Computed values

SG4 gives ZrGeO4 in Cmmm, no. 65 ((001) in-plane biaxial strain of +1.5%) an E(ε) − E(0) of 5.132 meV/atom and a ⟨σ∥⟩ (tension positive) of 5.168 GPa.
SevenNet-l3i5 (machine-learned potential) predicts that Rh2Co3Ni in C2/m, no. 12 (uniaxial ε_[001] = +2%, ε⊥ = 0) has an E(ε) − E(0) of 4.210 meV/atom and an axial stress under uniaxial loading (tensile positive) of 5.458 GPa.
HSE06 hybrid DFT predicts that NbRu2Al in Fm-3m (-0.8% uniaxial strain along [001]) has an E(ε) − E(0) of 1.162 meV/atom and an axial stress under uniaxial loading (tensile positive) of -3.255 GPa.
r2SCAN meta-GGA gives Sn2Ge2STe3 in R3m, no. 160 ((0001) in-plane biaxial strain of +1.5%) an E(ε) − E(0) of 3.033 meV/atom and a ⟨σ∥⟩ (tension positive) of 1.123 GPa.
GFN1-xTB (tight binding) predicts that HfSi5C6 in R3, no. 146 ((0001) biaxial strain, ε∥ = +3%, ε⊥ = 0) has an E(ε) − E(0) of 27.74 meV/atom and a ⟨σ∥⟩ (tension positive) of 11.53 GPa.
PET-OMat-S+D3(BJ) (machine-learned potential) predicts that CdMgSSe in R3m, no. 160 ((0001) in-plane biaxial strain of -0.75%) has an E(ε) − E(0) of 0.784 meV/atom and a ⟨σ∥⟩ (tension positive) of -0.661 GPa.
PET-OMat-S (machine-learned potential) gives post-perovskite MgGeO3 in Cmcm (+2.25% uniaxial strain along [010]) an E(ε) − E(0) of 4.317 meV/atom and an axial stress under uniaxial loading (tensile positive) of 6.495 GPa.
MACE-MPA-0 (machine-learned potential) gives CaY2SnO6 in R3 (+1.5% biaxial strain in the (10-10) plane) an E(ε) − E(0) of 3.770 meV/atom and a ⟨σ∥⟩ (tension positive) of 2.781 GPa.
GGA-PBEsol gives Ga3AlP2Sb2 in R3m, no. 160 (+1.2% uniaxial strain parallel to [11-20]) an E(ε) − E(0) of 0.846 meV/atom and an axial stress under uniaxial loading (tensile positive) of 1.010 GPa.
GGA-PBEsol gives Sr4SiGeO8 in F222, no. 22 (sheared by +2.25% between the [100] and [001] axes) an E(ε) − E(0) of 0.671 meV/atom and a tangential stress of 0.623 GPa.
GGA-PBEsol predicts that RbKAlF5 in Pmmm, no. 47 (sheared by +1.5% between the [010] and [100] axes) has an E(ε) − E(0) of 0.132 meV/atom and a tangential stress of 0.165 GPa.
mBEEF predicts that RbNa2H3 in Immm, no. 71 (+1.5% uniaxial strain parallel to [001]) has an E(ε) − E(0) of 0.235 meV/atom and an axial stress under uniaxial loading (tensile positive) of 0.117 GPa.
GGA-PBEsol predicts that wurtz-stannite Cu2CdSiSe4 (sheared by +2.25% between the [100] and [001] axes) has an E(ε) − E(0) of 0.768 meV/atom and a tangential stress of 0.499 GPa.
r2SCAN meta-GGA gives HgBe4S5 in I-4m2, no. 119 (-1% uniaxial strain parallel to [110]) an E(ε) − E(0) of 0.483 meV/atom and an axial stress under uniaxial loading (tensile positive) of -0.941 GPa.
rev-vdW-DF2 predicts that cinnabar (HgS) in P3221, no. 154 (uniaxial ε_[0001] = +1.5%, ε⊥ = 0) has an E(ε) − E(0) of 0.683 meV/atom and an axial stress under uniaxial loading (tensile positive) of 0.673 GPa.
r2SCAN+rVV10 predicts that WF3 in C2/m, no. 12 ((001) in-plane biaxial strain of +0.8%) has an E(ε) − E(0) of 1.696 meV/atom and a ⟨σ∥⟩ (tension positive) of 2.873 GPa.
PET-OMat-S (machine-learned potential) predicts that LT-TiPtGe ((001) in-plane biaxial strain of +1.6%) has an E(ε) − E(0) of 4.663 meV/atom and a ⟨σ∥⟩ (tension positive) of 2.639 GPa.
r2SCAN+D4 predicts that InSbTe3 in R3m (+3% shear strain between [1-100] and [0001]) has an E(ε) − E(0) of 0.370 meV/atom and a tangential stress of 0.121 GPa.
GGA-PBEsol predicts that MgBeGe2P4 in I-4 (-2% biaxial strain in the (110) plane) has an E(ε) − E(0) of 7.776 meV/atom and a ⟨σ∥⟩ (tension positive) of -3.209 GPa.
PET-OMat-S+D3(BJ) (machine-learned potential) predicts that HgZn4Se2Te3 in R3m, no. 160 (uniaxial ε_[11-20] = +2.4%, ε⊥ = 0) has an E(ε) − E(0) of 3.665 meV/atom and an axial stress under uniaxial loading (tensile positive) of 1.742 GPa.
PET-OMAD-S (machine-learned potential) predicts that Ge3Se4O2 in P1, no. 1 ((010) in-plane biaxial strain of +2.4%) has an E(ε) − E(0) of 5.004 meV/atom and a ⟨σ∥⟩ (tension positive) of 1.455 GPa.
PET-OMat-S (machine-learned potential) gives Ca2La4CoNi3 in Cm, no. 8 ((001) biaxial strain, ε∥ = +2%, ε⊥ = 0) an E(ε) − E(0) of 5.639 meV/atom and a ⟨σ∥⟩ (tension positive) of 1.608 GPa.
GGA-PBEsol gives Sc2PbSnO6 in R3, no. 146 ((0001) in-plane biaxial strain of +2%) an E(ε) − E(0) of 9.320 meV/atom and a ⟨σ∥⟩ (tension positive) of 5.708 GPa.
SevenNet-0+D3(BJ) (machine-learned potential) gives Ba2Sr2P2O in I4/mmm, no. 139 ((001) in-plane biaxial strain of +2%) an E(ε) − E(0) of 6.914 meV/atom and a ⟨σ∥⟩ (tension positive) of 1.980 GPa.
PET-OMat-S+D3(BJ) (machine-learned potential) gives Hg4ZnSe2Te3 in R3m, no. 160 ((11-20) in-plane biaxial strain of -1%) an E(ε) − E(0) of 1.334 meV/atom and a ⟨σ∥⟩ (tension positive) of -0.683 GPa.
vdW-DF-C09 predicts that Ag2ScInS4 in I-4 (+3.6% shear strain between [001] and [100]) has an E(ε) − E(0) of 0.906 meV/atom and a tangential stress of 0.361 GPa.
PET-MAD-S 1.6 (machine-learned potential) gives AlB2-type VB2 (sheared by +1.5% between the [0001] and [1-100] axes) an E(ε) − E(0) of 1.098 meV/atom and a tangential stress of 3.138 GPa.
Stillinger-Weber (force field) gives Zn3S2Se in P3m1 (-1.5% biaxial strain in the (0001) plane) an E(ε) − E(0) of 3.958 meV/atom and a ⟨σ∥⟩ (tension positive) of -2.101 GPa.
PET-OMat-S (machine-learned potential) gives Cs2H2FCl3 in Fmm2, no. 42 (+1.2% uniaxial strain parallel to [100]) an E(ε) − E(0) of 0.193 meV/atom and an axial stress under uniaxial loading (tensile positive) of 0.179 GPa.
r2SCAN meta-GGA gives SrZn2F6 in C2/m, no. 12 ((001) in-plane biaxial strain of +1.2%) an E(ε) − E(0) of 1.164 meV/atom and a ⟨σ∥⟩ (tension positive) of 1.050 GPa.
MEAM (force field) gives Mn3FeNi2 in P4/mmm, no. 123 ((110) in-plane biaxial strain of +1.5%) an E(ε) − E(0) of 4.640 meV/atom and a ⟨σ∥⟩ (tension positive) of 4.079 GPa.
r2SCAN meta-GGA gives InGa4Sb5 in R3m, no. 160 ((0001) in-plane biaxial strain of -1.2%) an E(ε) − E(0) of 3.158 meV/atom and a ⟨σ∥⟩ (tension positive) of -1.433 GPa.